DFT results

zirconium orthogermanate (space group R-3m, rhombohedral); GLLB-SC; computed E_g: 8.45 eV
α-stannous oxide, (001)-plane biaxial strain: -2.25%, cell clamped out of plane; DFT-LDA (remark: without LO-TO splitting); top zone-centre optical mode: 513 cm⁻¹
carbon, sheet, uniaxial strain of +3% parallel to the shortest primitive vector; r2SCAN meta-GGA (remark: without LO-TO splitting); top zone-centre optical mode: 1548 cm⁻¹
Hf2ZrNbO8 (space group Pmm2, orthorhombic), +2.4% uniaxial strain parallel to [001]; DFT (PBE); computed E_g: 0.00 eV